## ordered Si0.5Ge0.5C (P31m, no. 157)
MACE-MPA-0+D3(BJ) (machine-learned potential) results
ΔH_mix relative to GeC (P-6m2) and SiC (P-6m2): -20.48 meV/atom

## SiGe5C6 (P31m)
WC results
remark: doubtful: it includes the strain energy of another functional's geometry
ΔH_mix relative to GeC (P-6m2) and SiC (P-6m2): 0.137 meV/atom